Simulation summary

cubic Rh (rhodium metal) (Fm-3m), tungsten impurity atom on the (111) facet, tungsten coverage of one atom per 8.0 Å of step, on unreconstructed vicinal (332) with terraces of width 12.3 Å and close-packed B steps exposing triangular microfacets / RPBE on rescaled PBEsol geometries (remark: the same calculation in r2SCAN+rVV10 missed its lab check; a single point with large forces left, so relaxing it would change the energy) / binding energy to the step (from its best terrace site to its best step site, positive if it gathers at steps) 0.60 eV / change in the step energy per length (on moving the W from the terrace to the step) -74 meV/Å / log10 of the ratio of its best step site's occupancy to its best terrace site's (dilute Boltzmann estimate at 25 °C) 10.2 / log10 of the ratio of its best step site's occupancy to its best terrace site's (dilute Boltzmann estimate at 200 °C) 6.4 / log10 of the ratio of its best step site's occupancy to its best terrace site's (dilute Boltzmann estimate at 400 °C) 4.5